According to vdW-DF-cx, MgLu2SiSe6 (R-3, rhombohedral) has a computed smallest direct gap of 0.755 eV.
At the HSE level, CO2 (P42/mnm, tetragonal) (at 4 GPa) shows a computed smallest direct gap of 9.261 eV.
According to vdW-DF3-opt1, MgLa2SiO6 (R-3) (-1.2% biaxial strain in the (0001) plane) has a computed smallest direct gap of 4.179 eV.
At the LC-ωPBE level, Pb3SeTe2 (I4/mmm, tetragonal) (at 3 GPa) shows a computed smallest direct gap of 4.534 eV.
According to r²SCAN, Ag4WO5 (I4/m) (+2% biaxial strain in the (001) plane) has a computed smallest direct gap of 0.158 eV.
At the HSE06+D3 level, TiSHCl (R3m, rhombohedral) (-1.6% biaxial strain in the (0001) plane) shows a computed smallest direct gap of 2.473 eV, a directionally averaged hole effective mass (harmonic mean) of 0.873 m_0, a total energy per atom referenced to zero strain of 6.731 meV/atom and a mean in-plane stress (negative in compression) of -4.268 GPa.
At the PBEsol+D3 level, In2Al4As5Sb (P3m1) (at 4 GPa) shows a computed smallest direct gap of 0.554 eV.
At the HSE level, BaCaTiSe4 (P21/m, monoclinic) shows a computed smallest direct gap of 2.610 eV.
At the HLE17 level, In3Al2P3As2 (R3m) shows a computed smallest direct gap of 0.978 eV.
At the HSE level, Ca5BiPO2 (Cm) shows a computed smallest direct gap of 2.088 eV and a 50th-percentile optical transition energy of 4.435 eV.
At the GW (G₀W₀@r2SCAN) level, Y2InGaAl3N7 (Cm) shows a computed smallest direct gap of 2.996 eV.
In experiments on ZnTa2O6 (Pbcn), the band gap is 4.36 eV. According to TPSS, trirutile ZnTa2O6 has a computed smallest direct gap of 2.987 eV.
At the DD-RSH-CAM level, Ca2YSbO6 (Fm-3m, cubic) shows a computed smallest direct gap of 6.287 eV and a 50th-percentile optical transition energy of 11.77 eV.
At the HSE level, Sr3In2O6 (I4/mmm, tetragonal) (+1.5% biaxial strain in the (001) plane) shows a computed smallest direct gap of 2.814 eV.
At the revTPSS level, MgBeZn4S6 (Cm, monoclinic) shows a computed smallest direct gap of 2.830 eV.
At the GW (G₀W₀@HSE06) level, CoAsO4 (Pnc2, orthorhombic) shows a computed smallest direct gap of 3.912 eV.
At the GGA-PBEsol level, YScAl2N4 (R3m, rhombohedral) (remark: doubtful: the gap is so narrow that the bands may be crossed or inverted) shows a computed smallest direct gap of 1.076 eV.
At the DD-r2SCANH level, ordered PbZr0.5Ti0.5O3 (P4/mmm, tetragonal) shows a computed smallest direct gap of 2.979 eV and a 50th-percentile optical transition energy of 7.210 eV.
At the HSE06@PBE level, MgHg2Zn3Se6 (Cm, monoclinic) shows a computed smallest direct gap of 1.256 eV.
At the GW (G₀W₀@HSE06) level, trirutile-type Li2TiF6 (at 6 GPa) shows a computed smallest direct gap of 9.603 eV.
At the GGA-PBEsol level, BaIn4O7 (Pmmn, orthorhombic) shows a computed smallest direct gap of 1.516 eV.
At the RS-DDH level, SrPb2Te2Se (Immm) shows a computed smallest direct gap of 1.613 eV.
According to GW (G₀W₀@HSE06), C12H24N2S2 (P-1, triclinic) has a computed smallest direct gap of 5.043 eV.
According to DD-RSH-CAM, ordered AlP0.6As0.4 (C2, monoclinic) has a computed smallest direct gap of 2.663 eV.
At the HSE level, BaLa2Nb2O9 (I4/mmm, tetragonal) (-1% uniaxial strain along [100]) shows a computed smallest direct gap of 3.168 eV, a total energy per atom referenced to zero strain of 1.295 meV/atom and a uniaxial stress (tension positive) of -2.813 GPa.
At the HSE level, CaY2ZrO6 (R3, rhombohedral) (+4.5% shear strain between [0001] and [11-20]) shows a computed smallest direct gap of 6.399 eV, a total energy per atom referenced to zero strain of 5.871 meV/atom and a σ_shear of 2.975 GPa.
At the DFT-LDA level, CuGa2PSe2 (I-4m2, tetragonal) shows a computed smallest direct gap of 0.165 eV.
At the PBEsol+D3(BJ) level, C4H4O2 (P21, monoclinic) shows a computed smallest direct gap of 3.541 eV.
As measured, unstrained CdSnP2 (chalcopyrite, I-42d) has a band gap of 1.17 eV (direct, lowest interband transition A). According to B3LYP, chalcopyrite CdSnP2 (I-42d) (+5.4% shear strain between [110] and [001]) has a computed smallest direct gap of 1.240 eV.
When unstrained SnS2 (CdI2 type (C6), P-3m1) is measured, the smallest direct gap is 2.88 eV (direct transition, optical absorption). At the DFT-LDA level, SnS2 (R-3m, rhombohedral) (-2.4% uniaxial strain along [1-100]) shows a computed smallest direct gap of 1.165 eV.
At the HISS level, BiCsSe2 (R-3m, rhombohedral) (on the lattice of SmCsSe2) shows a computed smallest direct gap of 2.272 eV.
At the GGA-PBEsol level, ordered Mg0.5Hg0.5S0.75Se0.25 (R3m, rhombohedral) shows a computed smallest direct gap of 0.218 eV.